DFT results

At the r²SCAN level, BiO4Sb (P2/c, no. 13) shows a density of 8.04 g/cc, an energy above the convex hull of competing phases of 66 meV per atom and a cohesive energy E_c of 4.15 eV/atom.

According to r²SCAN+rVV10, F6InLuRb2 (I4/m, no. 87) has a density of 4.90 g/cc, an energy above the convex hull of competing phases of 107 meV per atom and a cohesive energy E_c of 4.71 eV/atom.

At the r²SCAN level, Cd4La6Pd13 (Im-3m, no. 229) shows a density of 9.14 g/cc, an energy above the convex hull of competing phases of -22 meV per atom, a cohesive energy E_c of 4.32 eV/atom and a DOS at E_F of 0.32 per eV per atom.

As measured, Mg2Sn (Fm-3m) has a density of 3.53 g/cm³ (298 K). At the r²SCAN level, antifluorite Mg2Sn (Fm-3m) shows a density of 3.60 g/cc, an energy above the convex hull of competing phases of -65 meV per atom and a cohesive energy E_c of 2.49 eV/atom.

Measurements on H6RuSr2 (Fm-3m) find a density of 4.25 g/cm³ (fluorite-type metal lattice). At the r²SCAN+rVV10 level, H6RuSr2 (Fm-3m, no. 225) shows a density of 4.35 g/cc, an energy above the convex hull of competing phases of -252 meV per atom and a cohesive energy E_c of 3.44 eV/atom.

According to r²SCAN+D3, Li2BeH4 (Fd-3m) has a density of 0.90 g/cc and an energy above the convex hull of competing phases of 72 meV per atom.

According to r²SCAN, CdP4Sr2Zn3 (Pm, no. 6) has a density of 4.71 g/cc, an energy above the convex hull of competing phases of 20 meV per atom and a cohesive energy E_c of 3.06 eV/atom.

According to r²SCAN+rVV10, AlITe (P63mc, no. 186) has a density of 4.43 g/cc, an energy above the convex hull of competing phases of 7 meV per atom and a cohesive energy E_c of 3.21 eV/atom.